Mg4OsN4 (space group P-43m) by PET-OMat-S (machine-learned potential) → longitudinal acoustic velocity (polycrystalline average) 6.580 km/s, polycrystalline transverse sound velocity 3.637 km/s, Θ$_{D}$ (elastic) 516.6 K
pyrochlore gadolinium pyrogermanate by PBE+U → magnetization M 0.0 μB/atom
orthorhombic Hf2 N1 Te1 (space group Pmm2) by vdW-DF2 → average volume per atom 20 Å3/atom
trigonal In4 S2 Se1 Te1 (space group P3m1), under biaxial strain of +0.5% in the (0001) plane by PBE+D3(BJ) → a-axis length 4.059 Å, c-axis lattice parameter 16.58 Å, ρ$_{calc}$ 5.125 g/cm3, mean distance to the closest neighbouring atom 2.657 Å, minimum first-shell coordination distance d$_{min}$ of S 2.582 Å, maximum first-shell bond length around sulfur 2.584 Å
trigonal Hf3 N6 Nb2 Zr1 (space group P3m1) by PET-OMat-S (machine-learned potential) → isotropic shear modulus μ (Hill approximation) 124.8 GPa, isotropic Young's modulus in the Voigt–Reuss–Hill (VRH) scheme 321.5 GPa, elastic tensor component C$_{11}$ 411.5 GPa, elastic tensor component C$_{12}$ 159.2 GPa, elastic tensor component C$_{13}$ 194.3 GPa, elastic tensor component C$_{33}$ 359.6 GPa
In2PF (space group P4/nmm) by DFT-PBEsol → average volume per atom 21 Å3/atom
rhombohedral Ge1 Si7 (space group R3) by DFT (LDA) → computed E$_{g}$ 0.0 eV
trigonal S8 Se2 Sn4 Zr1 (space group P3m1) by DFT-r2SCAN → electron band mass 0.59 m_e
orthorhombic Cs2 Pt1 S4 Sn2 (space group Fmmm) by DFT-PBEsol → computed E$_{g}$ 0.0 eV
tetragonal In1 N2 Y1 (space group P4/nmm), ε_[110] = -0.8%, uniaxial by DFT-PBE → mean lateral strain ε$_{lat}$ 0.205 %
cubic Ag3 Sn1 (space group Pm-3m) by MS2 → computed E$_{g}$ 0.0 eV [measured: Ag3 Sn1 (Pmmn): band gap 0 eV (a metal, no gap)]
FeNiB (space group Fmmm), -3% biaxial strain in the (010) plane, other dimensions held by DFT-PBE → DOS near E$_{F}$ (about ±0.2 eV) 0.831 states/eV per atom, spin polarisation in the vicinity of the Fermi level -7.80 %, highest spin magnetic moment among all atomic sites 1.601 Bohr magnetons, E(ε) − E(0) 31.31 meV per atom, direction-averaged in-plane stress σ$_{ip}$ (positive for tension) -19.22 GPa
cubic K3 Na4 Rb1 Se4 (space group P-43m) by PBE0 → computed E$_{g}$ 3.6 eV
tetragonal niobium phosphide (space group I4$_{1}$md), under biaxial strain of -1.5% in the (110) plane by AM05 → E(ε) − E(0) 10.94 meV per atom, direction-averaged in-plane stress σ$_{ip}$ (positive for tension) -7.563 GPa
orthorhombic Ni1 O4 Ta1 (space group Cmmm) by DFT-PBE → bulk modulus 138 GPa
Zn4S3Se (space group P3m1) by B3LYP → computed E$_{g}$^dir 2.985 eV
monoclinic Ag1 Ta3 W4 (space group Pm) by DFT-PBE → minimum first-shell coordination distance d$_{min}$ of Ta 2.761 Å, maximum first-shell bond length around tantalum 3.265 Å
monoclinic Ge1 Si5 Sn2 (space group Cm), ε_[100] = +1%, uniaxial by DFT-PBEsol → maximum first-shell bond length around silicon 2.574 Å, mean lateral strain ε$_{lat}$ -0.267 %
HfZrO4 (space group P-4m2) by vdW-DF-cx → average volume per atom 11 Å3/atom
monoclinic Hf1 O4 V1 (space group P2$_{1}$), spin-unpolarized by DFT-PBEsol → a-axis length 4.874 Å, cell parameter along the b axis 5.009 Å, c-axis lattice parameter 5.012 Å, ρ$_{calc}$ 8.075 g/cm3, mean distance to the closest neighbouring atom 1.966 Å
cubic C7 Si1 (space group P-43m) by PET-MAD-S 1.6 (machine-learned potential) → average volume per atom 7 Å3/atom
orthorhombic As1 Nb4 P5 Ta2 (space group Imm2), ε_[001] = +3%, uniaxial by DFT-r2SCAN → E(ε) − E(0) 9.370 meV per atom, σ (uniaxial, tension positive) 6.225 GPa
rhombohedral O3 Sc1 Y1 (space group R-3c), 10 GPa by DFT-PBE → computed E$_{g}$^dir 3.486 eV
TiNbInC (space group P63mc) by DFT-r2SCAN → average volume per atom 15 Å3/atom
arsenic triselenide, 2D sheet by RPBE+D3 → IP 5.1 eV
MnP-type nickel germanide by vdW-DF → computed E$_{g}$ 0.0 eV
tetragonal Cd1 Hf1 (space group P4/nmm) by DFT-PBE → average volume per atom 22 Å3/atom
La2ScAlO6 (space group I4/m), +1.6% biaxial strain in the (001) plane by DFT-HSE06 → computed E$_{g}$^dir 5.133 eV
Sr2ZrRuO6 (space group P4/mmm), started as P4mm by DFT-r2SCAN → magnetization M 0.2 μB/atom
monoclinic iron phosphorus trisulfide (space group C2/m), under biaxial strain of +0.75% in the (001) plane by rVV10 → maximum first-shell bond length around iron 2.567 Å, (001) out-of-plane strain -0.320 %
orthorhombic Ag1 Au2 (space group Cmcm), under biaxial strain of +0.5% in the (001) plane by PET-MAD-S 1.6 (machine-learned potential) → average volume per atom 18 Å3/atom
monoclinic Ir1 Ru1 Si4 Ti2 (space group Pm) by PET-OMat-S (machine-learned potential) → lowest q = 0 optical phonon frequency ν$_{opt}$ (minus sign if imaginary) 77.76 cm^-1